Calculated properties

With EAM (force field), we obtain for Ti1 W1 (P21/m) (biaxial ε_∥ = +1.5%, (001) plane) (remark: without LO-TO splitting) a highest Γ-point phonon frequency of 296 cm⁻¹. With MACE-MPA-0 (machine-learned potential), we obtain for a sheet of TiSe2 (remark: without LO-TO splitting) a highest Γ-point phonon frequency of 276 cm⁻¹.